Task: estimate the WC result for C2NTaTi2 (I4mm, no. 107).
Answer: mean density of states in a window of roughly ±0.2 eV centred on EF 0.338 states/eV per atom

Task: estimate the DFT-r2SCAN result for Ta2NbSi6 (C222) (+2% biaxial strain in the (001) plane, other dimensions held).
Answer: mean density of states in a window of roughly ±0.2 eV centred on EF 0.309 states/eV per atom, E(ε) − E(0) 15.22 meV per atom and average of the two in-plane principal stresses (tension taken as positive) 8.136 GPa

Task: estimate the DFT-PBE result for MnSb2V (P-3m1, no. 164).
Answer: mean density of states in a window of roughly ±0.2 eV centred on EF 0.866 states/eV per atom, average band velocity magnitude at EF 2.400 10⁵ m/s, spin polarisation near the Fermi level 36.96 % and maximum spin magnetic moment on a single atom 2.981 μB

Task: estimate the DFT (LDA) result for Mo3Re (P4/mmm, no. 123).
Answer: mean density of states in a window of roughly ±0.2 eV centred on EF 0.856 states/eV per atom and average band velocity magnitude at EF 5.199 10⁵ m/s